Within r2SCAN+rVV10, Mg2SnGeN4 in Pmn21 is found to have a calculated widest gap near the Fermi level of 1.931 eV and a calculated gap between filled and empty levels of 1.931 eV.

The neutral point defect V_Mn (site 1 of 2) in Mn3 Rb2 Se4 in Ibam, No. 72 (cell size N_atoms = 36) was studied in DFT-HSE06 (remark: not the ground state), where its calculated widest gap near the Fermi level equals 2.051 eV, its calculated gap between filled and empty levels equals 0.090 eV, its net spin moment of the cell equals 53 μB and its largest spin moment on one atom equals 4.549 μB.

Cl4 Cs2 O2 Pu1 in C2/m, No. 12 was studied in DFT-HSE06 (remark: doubtful), where its calculated widest gap near the Fermi level equals 2.965 eV.

F4 Fe1 Mg1 in C2/c, No. 15 was studied in AK13, where its calculated widest gap near the Fermi level equals 1.859 eV and its calculated gap between filled and empty levels equals 1.642 eV.

F1 H1 Hg1 O1 in P212121, No. 19 was studied in vdW-DF3-opt2, where its calculated widest gap near the Fermi level equals 1.446 eV and its calculated gap between filled and empty levels equals 1.446 eV.

Within DFT-HSE06, the neutral point defect V_Sr in Dion–Jacobson layered perovskite CsSr2Nb3O10 (cell size N_atoms = 32) (remark: doubtful: the moment doesn't fit the electron count, so bands are partly filled on this k-mesh) is found to have a calculated widest gap near the Fermi level of 1.995 eV, a calculated gap between filled and empty levels of 0.000 eV, a net spin moment of the cell of 1.5 μB and a largest spin moment on one atom of 0.407 μB.

ZrPtSSe3 in Pm was studied in r2SCAN0, where its calculated widest gap near the Fermi level equals 1.526 eV and its calculated gap between filled and empty levels equals 1.526 eV.

Within DFT (LDA), a neutral N vacancy (site 4 of 6) in In2AlN3 in P3m1 (36-atom cell) is found to have a calculated widest gap near the Fermi level of 0.555 eV and a calculated gap between filled and empty levels of 0.000 eV.